Calculated properties

| Formula | Symmetry | Functional | Remark | Cd2SSe–Cd2STe mixing energy (Pmn21 endmembers as reference) [meV atom⁻¹] |
|---|---|---|---|---|
| ordered CdS0.5Te0.25Se0.25 | Pm, monoclinic | DFT-LDA | doubtful: it includes the strain energy of another functional's geometry | 4.311 |